DFT results

| crystal | case | functional | remark | E<sub>ads</sub> (negative for stable adsorption) [eV] |
|---|---|---|---|---|
| acetylacetone (enol) adsorbed on bare α-quartz SiO2(0001), closed by siloxane bridges | coverage 0.70 per nm², intact | HSE06-D3//r2SCAN+rVV10 | not checked against measurements | -0.55 |